Calculated properties

## In2SnBi2 (space group C2/m), -1% biaxial strain in the (100) plane
r2SCAN results
longest distance from Sn to its first shell of neighbours: 3.794 Å
strain normal to the (100) plane: 1.104 %

## orthorhombic SnGe (space group Pmna), +2% uniaxial strain along [010]
r2SCAN results
longest distance from Sn to its first shell of neighbours: 2.846 Å
mean transverse strain: -0.472 %